monoclinic Pd4Ag3Zn2 [C2/m] by DFT-r2SCAN -> resistivity × MFP, worst axis 14.9 ×10⁻¹⁶ Ω m²
cubic Rb2LiUCl6 [Fm-3m] by r2SCAN+U -> max. NQR freq. (Cl) 2.72 MHz